With PBEsol, we obtain for Ga2AlAg3O6 in C2/m, No. 12 (+1% uniaxial strain along [001]) an E_strained − E_unstrained of 0.645 meV per atom and a uniaxial tensile stress (negative in compression) of 1.806 GPa.

Calculations on ThMg2S4 in Cmmm, No. 65 with SevenNet-l3i5 (machine-learned potential) yield a bulk elastic modulus of 48 GPa.

Calculations on Au2Cu3 in I4/mmm (at 3 GPa) with r²SCAN yield a lowest zone-centre optic mode frequency (negative when imaginary) of 82.44 cm⁻¹.

Calculations on cubic titanium disulfide in Fd-3m, No. 227 (-1.5% biaxial strain in the (110) plane) with LDA yield an E_strained − E_unstrained of 3.390 meV per atom and an average in-plane stress (tensile positive) of -1.944 GPa.

With MACE-MPA-0 (machine-learned potential), we obtain for ordered MgSiP0.5Sb0.5As in C2, No. 5 (-3% biaxial strain in the (001) plane) an E_strained − E_unstrained of 13.56 meV per atom and an average in-plane stress (tensile positive) of -2.906 GPa.

Calculations on RuWVTa in P4mm, No. 99 (-4.5% uniaxial strain along [110], other dimensions held) with PBEsol (remark: without LO-TO splitting) yield a highest Γ-point phonon frequency of 316 cm⁻¹.

Calculations on YTi3Al8 in R3m with MACE-MPA-0 (machine-learned potential) (remark: without LO-TO splitting) yield a highest Γ-point phonon frequency of 463 cm⁻¹.

With PBEsol, we obtain for RbAlSbH in P3m1 a highest zone-center phonon frequency of the computed cell of 1579 cm⁻¹.

With PBEsol, we obtain for CaAs2S3O in Cm an average electron effective mass of 0.44 mₑ.

With TASK, we obtain for MoNbS4 in Amm2, No. 38 a density of states within about 0.2 eV of the Fermi energy of 0.393 states/eV per atom.

With HSE06, we obtain for AlSiCN in P3m1, No. 156 (-1.5% biaxial strain in the (11-20) plane) a computed min. direct gap of 5.537 eV.

With r²SCAN, we obtain for Al2ZnZr in P4/mmm, No. 123 an atomic volume of 16.7 A^3/atom.